DFT results

| crystal | symmetry | method | remark | ΔHf [eV atom⁻¹] |
|---|---|---|---|---|
| ordered Y2Si2.5Ge0.5 | No. 12 | vdW-DF-cx | doubtful: it includes the strain energy of another functional's geometry | -0.80 |
| Ir4P3N5 | P1 | TPSS | doubtful: it includes the strain energy of another functional's geometry | 0.11 |
| InSbTe2S | No. 8 | r2SCAN+D3(BJ)-ATM | - | -0.32 |
| Mg-Hf-Cu-Zn compound MgHfCuZn | No. 216 | DFT-PBEsol | - | -0.15 |